Simulation summary

Calculations on TiTaNbAl in F-43m, no. 216 with AM05 (remark: doubtful: it includes the strain energy of another functional's geometry) yield an energy of formation of -0.14 eV per atom. Calculations on zirconium ditelluride in R-3m, no. 166 (-1% biaxial strain in the (0001) plane) with LDA yield a volume of 29.5 Å³ per atom. Calculations on Ti4MoPt in P4/mmm with HSE03 yield a computed band gap of 0.00 eV. With r²SCAN, we obtain for Li2Tl2SSe3 in C2, no. 5 a volume of 26.4 Å³ per atom.